Simulation summary

pristine monoclinic HfO2(-111), O atom (in C3H9OSi; bonded to Si, and to Hf of the surface) of reacted SiMe3(OH) (split into C3H9OSi (on Hf) and H (on O)), coverage 0.76 per nm² / PBEsol ΔSCF on r²SCAN+rVV10 geometries (remark: not checked against measurements; other products may be lower) / core-level O 1s binding-energy shift (relative to O bonded to H and Si in gaseous SiMe3(OH)) -2.81 eV
aqueous reaction B(NH2)2(NHB(OH)(NH2)) + H3PO4 → B(NH2)3 + P(O)(OH)2(OB(OH)(NH2)), undissociated molecules at 1 mol/L in pure water, no explicit solvent / ωB97M-V/C-PCM//B3LYP-D4 (remark: checked against only a few measurements) / ΔG_rxn at 25 °C -16.8 kJ/mol
otherwise clean (11-20)-oriented InN surface, reaction C2H5* + H* → C2H6(g) (recombinative desorption) at two bonded surface atoms (In-C2H5 and N-H), 1.40 nm² cell / transition-state theory on rev-vdW-DF2//r²SCAN+rVV10 (remark: r2SCAN+rVV10 missed its lab check on barriers) / log10 k (k in s⁻¹) at 400 °C 0.3 / log10 k (k in s⁻¹) at 550 °C 2.6 / log10 k (k in s⁻¹) at 700 °C 4.1
gaseous Cu(PF3), name: (trifluorophosphine)copper / G0W0@ωB97X-D3(BJ)//ωB97X-D3(BJ) (remark: not checked against measurements) / binding energy of occupied level 7, counted from the highest, with levels of like energy grouped 17.1 eV / binding energy of occupied level 8, counted from the highest, with levels of like energy grouped 18.2 eV / binding energy of occupied level 9, counted from the highest, with levels of like energy grouped 19.4 eV / binding energy of occupied level 10, counted from the highest, with levels of like energy grouped 20.2 eV / binding energy of occupied level 11, counted from the highest, with levels of like energy grouped 23.3 eV / binding energy of occupied level 12, counted from the highest, with levels of like energy grouped 39.1 eV
bare rutile TiO2(110), ordered monolayer of the amine C10H6F17N (R-NH2 → RNH2*, R = 1H,1H,2H,2H-perfluorodecyl), 3.49 molecules per nm², 2 per cell / BEEF-vdW on rev-vdW-DF2 geometries (remark: this kind of calculation missed its lab check; sensitive to the slab's thickness; such changes were mostly too negative) / coating-induced work function change Δφ from the vacuum level shift under flat-band conditions -0.70 eV
Ag atom occupying an Ru site in amorphous Ru72B28, mean over sites / RPBE on r²SCAN geometries (remark: not checked against measurements; a learned potential made the glass) / ΔE_sub, reference: bulk Ag, bulk Ru 1.45 eV
monoclinic Ga2O3, (Hf_{Ga}–N_{O}) defect complex, in its lowest form at each charge / hybrid DFT (HSE06) (remark: the pair may not be bound; the supercell may bias an open shell's anisotropy; not checked against measurements) / formation energy change ΔE_form at the VBM for defect charge +1 and a -1.5% hydrostatic change in cell volume 174 meV / formation energy change ΔE_form at the VBM for defect charge +1 and a +1.5% hydrostatic change in cell volume -172 meV / ΔE_form (-2% biaxial strain, (001) plane, q = +1, E_F at VBM) 414 meV / ΔE_form (+2% biaxial strain, (001) plane, q = +1, E_F at VBM) -316 meV / formation energy change ΔE_form at the VBM for defect charge +1 (uniaxial stress ∥ [100], -1% strain) 54 meV / formation energy change ΔE_form at the VBM for defect charge +1 (uniaxial stress ∥ [100], +1% strain) -52 meV
a shorted capacitor of wurtzite Al0.67Sc0.33N (0001) between Ti-ended TiN(111) electrodes, 8 cation planes thick, ordered alloy with zigzag chains of the rarer cation, rock-salt TiN strained to fit the film, single domain, with Ga in place of all the outermost cations at its top interface / PBEsol on r²SCAN+rVV10 geometries (remark: not checked against measurements; the electrode is strained by up to 5.6%; an interface reacted; carriers spilled into the film in r2SCAN+rVV10, so barriers and fields reflect a pinned band edge, not the interface; such voltages were far off in lab checks, mostly with the wrong sign) / (φ_n^top − φ_n^bottom)/e at zero displacement field -1.04 V